When an O atom (bonded to 2 Ga and 1 Zn at 1.86 to 1.96 Å) in amorphous InGaZnO4 with a low mass density of 5.53 g cm⁻³ (quenched, defect-free, sample ID 4) is calculated with HSE06 on r2SCAN geometries (remark: such values missed their lab check; a learned potential made the glass), the C_Q (e²qQ/h) of ¹⁷O is 5.74 MHz.
When an O atom (bonded to 1 Ga and 2 Zn; 3.39 Å from the defect) at interstitial H (charge -1; as H on metal; nearest metals Zn at 1.7 Å, Ga at 1.7 Å, Ga at 3.1 Å, Ga at 3.4 Å and Zn at 3.5 Å) in amorphous oxide with a metal composition of In:Ga:Zn = 2:2:1 is calculated with LAK on r2SCAN geometries (remark: such values missed their lab check; a learned potential made the glass; usually not the lowest form at this charge), the C_Q (e²qQ/h) of ¹⁷O is 3.53 MHz.
We ran HSE06 on r2SCAN geometries on an O atom (bonded to 1 In and 3 Zn; 3.55 Å from the defect) at interstitial H (charge -1; as H on metal; nearest metals Zn at 1.7 Å, Zn at 1.7 Å, In at 2.7 Å, In at 3.0 Å and Zn at 3.0 Å) in amorphous ternary oxide containing indium and zinc in a mole ratio of 1 to 5 (remark: such values missed their lab check; a learned potential made the glass; usually not the lowest form at this charge) and found that its C_Q (e²qQ/h) of ¹⁷O is -2.66 MHz.
When an O atom (bonded to 1 In and 3 Zn; 3.31 Å from the defect) at an O vacancy holding one H (charge +1; as H on metal; the missing O was bonded to 4 Zn; nearest metals Zn at 2.0 Å, Zn at 2.0 Å, Zn at 2.0 Å, Zn at 3.0 Å and Zn at 3.4 Å) in amorphous oxide with a metal composition of In:Ga:Zn = 1:1:4 is calculated with r²SCAN (remark: such values missed their lab check; a learned potential made the glass), the C_Q (e²qQ/h) of ¹⁷O is -1.66 MHz and the η (EFG) is 0.63.
We ran r²SCAN on an O atom (bonded to 4 In; 2.92 Å from the defect) at an O vacancy (charge +2; the missing O was bonded to 4 In; nearest metals In at 2.3 Å, In at 2.5 Å, In at 2.5 Å, In at 2.6 Å and In at 3.1 Å) in a-In2O3 (remark: such values missed their lab check; a learned potential made the glass) and found that its C_Q (e²qQ/h) of ¹⁷O is -2.61 MHz and its η (EFG) is 0.20.
When an O atom (bonded to 1 Ga and 3 Zn; 3.37 Å from the defect) at interstitial H (charge +1; as a hydroxyl; nearest metals Ga at 2.3 Å, In at 2.4 Å, Ga at 2.5 Å, Ga at 2.8 Å and In at 3.0 Å) in amorphous oxide with a metal composition of In:Ga:Zn = 2:1:1 is calculated with HSE06 on r2SCAN geometries (remark: such values missed their lab check; a learned potential made the glass), the C_Q (e²qQ/h) of ¹⁷O is -2.87 MHz.
We ran HSE06 on r2SCAN geometries on an O atom (bonded to 3 In and 1 Ga; to 2 In and 1 Ga without the defect; 3.31 Å from the defect) at an O vacancy (charge 0; the missing O was bonded to 2 In and 1 Ga; nearest metals Ga at 1.5 Å, In at 1.7 Å, In at 2.7 Å, Ga at 3.1 Å and Ga at 3.2 Å) in amorphous ternary oxide containing indium and gallium in a mole ratio of 1 to 1 (remark: such values missed their lab check; a learned potential made the glass) and found that its C_Q (e²qQ/h) of ¹⁷O is 4.38 MHz.
When an O atom (bonded to 2 Ga and 1 Zn; 3.93 Å from the defect) at interstitial H (charge +1; as a hydroxyl; nearest metals Zn at 2.4 Å, Zn at 2.5 Å, Zn at 2.5 Å, Zn at 2.6 Å and Ga at 2.8 Å) in amorphous oxide with a metal composition of In:Ga:Zn = 1:3:6 is calculated with r²SCAN (remark: such values missed their lab check; a learned potential made the glass), the C_Q (e²qQ/h) of ¹⁷O is 5.53 MHz and the η (EFG) is 0.38.
When an O atom (bonded to 4 In at 2.15 to 2.27 Å) in amorphous ternary oxide containing indium and zinc in a mole ratio of 1 to 1 (quenched, defect-free, sample ID 1) is calculated with r²SCAN (remark: such values missed their lab check; a learned potential made the glass), the C_Q (e²qQ/h) of ¹⁷O is -1.47 MHz and the η (EFG) is 0.29.
When an O atom (bonded to 1 In and 2 Ga; 2.71 Å from the defect) at interstitial H (charge +1; as a hydroxyl; nearest metals Zn at 2.5 Å, Ga at 2.5 Å, In at 2.6 Å, In at 2.8 Å and In at 2.9 Å) in amorphous oxide with a metal composition of In:Ga:Zn = 3:1:2 is calculated with LAK on r2SCAN geometries (remark: such values missed their lab check; a learned potential made the glass), the C_Q (e²qQ/h) of ¹⁷O is 4.99 MHz.
We ran LAK on r2SCAN geometries on an O atom (neighbours Zn at 1.89 Å (which has 3 O), In at 2.18 Å (5 O), In at 2.27 Å (5 O), In at 2.27 Å (5 O); 2.61 Å from the defect) at an O vacancy (charge +2; the missing O was bonded to 2 In and 2 Zn; nearest metals Zn at 2.3 Å, In at 2.6 Å, Zn at 2.8 Å, In at 2.8 Å and Ga at 3.1 Å) in amorphous oxide with a metal composition of In:Ga:Zn = 5:1:3 (remark: such values missed their lab check; a learned potential made the glass; includes a lasting rearrangement of the glass) and found that its C_Q (e²qQ/h) of ¹⁷O is -2.05 MHz and its η (EFG) is 0.74.
We ran HSE06 on r2SCAN geometries on an O atom (bonded to 2 Ga and 1 Zn; 3.34 Å from the defect) at an O vacancy (charge 0; the missing O was bonded to 2 Ga and 1 Zn; nearest metals Ga at 1.6 Å, Ga at 1.7 Å, Zn at 1.8 Å, Ga at 3.7 Å and Zn at 3.9 Å) in amorphous oxide with a metal composition of In:Ga:Zn = 1:3:2 (remark: such values missed their lab check; a learned potential made the glass) and found that its C_Q (e²qQ/h) of ¹⁷O is 5.61 MHz.